DFT results

PBEsol predicts that the zirconium tantalum silicide ZrTaSi [P4/nmm, #129] has a density of states within about 0.2 eV of the Fermi energy of 0.446 states/eV per atom, an intraband plasma frequency ω$_{p}$ (isotropic average) of 4.146 eV, a bare in-plane plasma frequency ω$_{p}$,ab of 4.682 eV, a ħω_p,c of 2.779 eV, a ρ$_{0λ}$ averaged over transport directions of 16.59 10⁻¹⁶ Ω m² and a basal-plane ρλ of 13.72 10⁻¹⁶ Ω m².

r²SCAN predicts that AuMg5 [P-62m] has a density of states within about 0.2 eV of the Fermi energy of 0.261 states/eV per atom.

PBEsol gives intermetallic HfV$_{4}$ [C2/m, #12] a density of states within about 0.2 eV of the Fermi energy of 1.531 states/eV per atom, a Hill shear modulus of 21.19 GPa, an E$_{VRH}$ of 60.90 GPa, a Poisson's ratio (Hill) of 0.437, a longitudinal sound speed in the polycrystalline material of 4.664 km s⁻¹ and a S-wave velocity of the polycrystalline material of 1.562 km s⁻¹.

rev-vdW-DF2 gives PbO2 [C2/m] a density of states within about 0.2 eV of the Fermi energy of 0.126 states/eV per atom.

WC gives intermetallic TaMn$_{2}$ [I4/mmm, #139] a density of states within about 0.2 eV of the Fermi energy of 1.534 states/eV per atom and an average Fermi velocity of 2.372 10⁵ m/s.

v2-sregTM gives Cr2Rh [Fd-3m] a density of states within about 0.2 eV of the Fermi energy of 0.736 states/eV per atom.

HSE06 predicts that LaZn2InGe [Imm2] has a density of states within about 0.2 eV of the Fermi energy of 0.307 states/eV per atom.

MS1 predicts that La$_{3}$PS$_{2}$ [Immm, #71] has a density of states within about 0.2 eV of the Fermi energy of 0.413 states/eV per atom.

HSE06 predicts that PdAu2In [F-43m] has a density of states within about 0.2 eV of the Fermi energy of 0.270 states/eV per atom, an average Fermi velocity of 13.99 10⁵ m/s and a relative total energy (P4/mmm phase taken as zero) of 15.78 meV/atom.

HSE06 gives InGeSb2 [R-3m] (on the lattice of InSnSb2) a density of states within about 0.2 eV of the Fermi energy of 0.520 states/eV per atom and an average Fermi velocity of 9.488 10⁵ m/s.

r²SCAN predicts that intermetallic LaAg$_{2}$Al$_{2}$ [I4/mmm, #139] (at 3 GPa) has a density of states within about 0.2 eV of the Fermi energy of 0.550 states/eV per atom.

LDA predicts that the barium silver aluminum silicide BaAgAl$_{2}$Si [Imm2, #44] (on the lattice of BaMgAl2Si) has a density of states within about 0.2 eV of the Fermi energy of 0.322 states/eV per atom.

BLYP predicts that TiRh3 [Pm-3m] (+3% uniaxial strain along [111], other dimensions held) has a density of states within about 0.2 eV of the Fermi energy of 1.067 states/eV per atom, an average Fermi velocity of 3.644 10⁵ m/s, a strain energy of 14.79 meV/atom and a longitudinal stress in uniaxial tension (+) or compression (−) of 10.12 GPa.

PBEsol gives intermetallic TiTa$_{4}$ [R$\bar{3}$m, #166] (-1.2% biaxial strain in the (0001) plane) a density of states within about 0.2 eV of the Fermi energy of 1.546 states/eV per atom, a strain energy of 4.866 meV/atom and a mean biaxial stress (tension positive) of -3.632 GPa.

r2SCAN+rVV10 predicts that the cobalt chromium sulfide Co$_{2}$CrS$_{4}$ [P$\bar{4}$2m, #111] (remark: doubtful) has a density of states within about 0.2 eV of the Fermi energy of 0.557 states/eV per atom, a spin polarization around the Fermi energy of -21.73 % and a highest spin moment of any atom of 1.815 μB.

r2SCAN+D3(BJ) gives the titanium aluminum nitride Ti$_{6}$Al$_{2}$N [Fm$\bar{3}$m, #225] a density of states within about 0.2 eV of the Fermi energy of 1.253 states/eV per atom.